Simulation summary

- Ni2Ag2Cu3Al3 in Cm: PBEsol volume 13.7 Å3/atom
- Hf2Mo2TiO10 in R3m: CHGNet 0.3.0 (machine-learned potential) volume 10.5 Å3/atom
- Hf4Pt4TlInSb2 in I-4: OFR2 orientationally averaged effective hole mass (harmonic average) 0.406 m_e
- MnRh2Cu6 in C2/m: HISS electronic density of states near the Fermi level (within about 0.2 eV) 0.245 states/eV per atom, spin polarization around the Fermi energy -14.83 %, max. atomic spin moment ms 4.234 μB
- MgGeN2 in R-3m: PBEsol lowest ω_opt(Γ) (< 0 if imaginary) 213.7 cm⁻¹
- Lu4PdPtN4 in Cmmm: PET-OMat-S (machine-learned potential) volume 14.1 Å3/atom
- C5H5ClIN in P21/m, -1.5% [001] uniaxial strain: rVV10 strain energy 0.160 meV atom⁻¹, uniaxial tensile stress (negative in compression) -0.249 GPa
- Ti3Fe2Pd in P4/mmm, under biaxial strain of +3% in the (001) plane: SG4 electronic density of states near the Fermi level (within about 0.2 eV) 0.891 states/eV per atom, strain energy 16.34 meV atom⁻¹, average in-plane stress (σxx + σyy)/2 (tensile > 0) 5.791 GPa
- TiSi2O6 in C2: rigid-ion Morse (force field) volume 14.4 Å3/atom
- K2UO4 in I4/mmm, under biaxial strain of +2% in the (100) plane: HSE06 calculated lowest direct bandgap 4.077 eV
- Co4Zn3Sn in I4/mmm: r2SCAN crystallographic density Dx 9.378 g/cc, average nearest-neighbour interatomic distance 2.475 Å, a 4.113 Å, lattice parameter c 11.52 Å, ⟨dNN⟩ (Co site, 14-fold coordination) 2.678 Å
- LuCuMgAs2 in P3m1: PET-MAD-S 1.6 (machine-learned potential) formation energy from the elements -0.92 eV atom⁻¹
- CuNb13O33 in C2/m, under biaxial strain of +1.5% in the (100) plane: PET-MAD-S 1.6 (machine-learned potential) strain energy 5.052 meV atom⁻¹, average in-plane stress (σxx + σyy)/2 (tensile > 0) 3.764 GPa
- CdSnSTe in R3m: PBEsol electronic density of states near the Fermi level (within about 0.2 eV) 0.168 states/eV per atom
- GaIn2N3 in Imm2: PET-MAD-S 1.6 (machine-learned potential) volume 14.1 Å3/atom
- PdPt2Sb2 in R-3m, +2% uniaxial strain along [11-20]: LDA electronic density of states near the Fermi level (within about 0.2 eV) 0.374 states/eV per atom